Simulation summary

At the an optimally tuned hybrid (PBE-based) level, chalcopyrite AgAlSe2 shows a tuned short-range exact-exchange mixing parameter of 35.3 % and a spread Ω of the Wannier function used in the optimal tuning of 2.39 Å².
According to r2SCAN+U, Li6MnCl8 in Fm-3m, no. 225 has a largest atom-resolved magnetic moment of 4.48 μB, a saturation magnetic polarisation Js of 0.00 T and an energy of the lowest non-ferromagnetic order relative to the ferromagnetic state of -1 meV per magnetic atom.
At the HSE06+D3 level, VSe7F48 in R-3 (remark: the magnetic order is undecided) shows a magnetic moment per atom of 0.02 μ_B/atom.
According to HSE06, MgZn4Se5 in P3m1 has a calculated smallest direct band-gap energy Eg,dir of 2.51 eV and a calculated band gap with SOC of 2.37 eV.
According to r2SCANh, MgMoN2 in P63/mmc has a magnetic moment per atom of 0.00 μ_B/atom.
According to r2SCAN, Pb15BeZr16O48 in Imm2, no. 44 has a magnetic moment per atom of 0.00 μ_B/atom.
At the r2SCAN+rVV10 level, the (210) surface of half-Heusler NbCoSb in F-43m shows a surface energy per unit area of 1.61 J/m2.
At the r2SCAN level, Pd8Bi in I4/mmm, no. 139 shows a formation energy from the elements of -0.13 eV/atom.
At the r2SCAN level, the Zn5In2S8(100) surface in I-4m2, no. 119 shows an ionization energy of 6.19 eV.
At the r2SCAN+rVV10, against HSE06's band edges level, titanium replacing vanadium (Ti_V) in V2O5 in C2/m, no. 12 shows a donor level below the CBM of 1.67 eV, an acceptor charge transition level referenced to the VBM of 1.47 eV and a depth ΔE of the deepest defect level from the closer of Ec and Ev of 1.47 eV.
At the r2SCAN level, the SrSm2FeS5(102) surface in I4/mcm, no. 140 shows a surface energy per unit area of 0.57 J/m2.
At the r2SCAN level, RuTaO4 in C2/m, no. 12 (treated as non-magnetic) shows a mass per unit volume of 8.58 g/cm^3, an E_coh of 6.39 eV/atom and a D(EF) of 0.532 per eV per atom.
At the r2SCAN level, Co5Ru11 in P4/mmm, no. 123 shows a volume of 13.4 Å^3/atom.
At the r2SCAN level, the (001) surface of Fe4Al3Ge in P4/mmm shows a surface energy per unit area of 1.28 J/m2.
According to the study of a defect (r2SCAN, against HSE06's band edges, with one trapped carrier's self-interaction removed), a missing calcium atom (VCa) in Ca2Ge7O16 in P-4b2, no. 117 has a ΔHf of the defect at EF = E_VBM + Eg/2 in its most favorable growth limit of 3.40 eV.
At the r2SCAN level, the LaNiAl6(113) surface in P4/mmm, no. 123 (treated as non-magnetic) shows a work function Φ of 4.17 eV.